First-principles data

reaction Ru(Me-amd)2(CO)2* → Ru(CH3NC(CH3)NCH2)(Me-amd)(CO)2* + H* on Ru(10-15) precovered with 5.9 Al per nm², 1.69 nm² cell, Me-amd: N,N'-dimethylacetamidinate by harmonic transition-state theory on rev-vdW-DF2 (remark: this method missed its lab check on clean surfaces' barriers; may be too fast, as any rise to the separated fragments isn't counted) => log10 k$_{fwd}$ (s⁻¹) at 200 °C 7.4, log10 k$_{fwd}$ (s⁻¹) at 300 °C 8.6, log10 k$_{fwd}$ (s⁻¹) at 400 °C 9.4, log10 of the reactive sticking coefficient at 300 °C 0.0
elementary step HCOOH* → COOH* + H* on I-covered Mo(110) with 5.3 preadsorbed I atoms per nm², surface cell area 1.12 nm² by harmonic transition-state theory on RPBE//rev-vdW-DF2 (remark: the barrier may be too high, as the path starts above the reactants' lowest state; the layer rearranges into a higher form than its reference, and a lower one may exist; the reactant is unbound in this method, so this means little) => log10 k$_{fwd}$ (s⁻¹) at 200 °C 12.0, log10 k$_{fwd}$ (s⁻¹) at 300 °C 12.3, log10 k$_{fwd}$ (s⁻¹) at 400 °C 12.5
Rh(PF$_3$)* → Rh* + PF$_3$* on the Rh(100) surface by harmonic transition-state theory on RPBE//rev-vdW-DF2 (remark: a ligand is bound by another atom than usual; the saddle is mainly another motion than the bond's breaking) => log10 k$_{fwd}$ (s⁻¹) at 200 °C 11.9, log10 k$_{fwd}$ (s⁻¹) at 300 °C 12.0, log10 k$_{fwd}$ (s⁻¹) at 400 °C 12.0
Ir(cyclo[C(CH$_2$)CHCHCHCH])(chd)* → Ir(chd)* + cyclo[C(CH$_2$)CHCHCHCH]* on Ir(100), chd: 1,3-cyclohexadiene by harmonic transition-state theory on rev-vdW-DF2 (remark: this method missed its lab check on barriers; an adsorbate's ring lies on the surface, and has nearly left its metal; the barrier may be far too high, as the path may not begin at the reactant's lowest pose) => log10 k$_{fwd}$ (s⁻¹) at 200 °C -0.9, log10 k$_{fwd}$ (s⁻¹) at 300 °C 1.4, log10 k$_{fwd}$ (s⁻¹) at 400 °C 3.0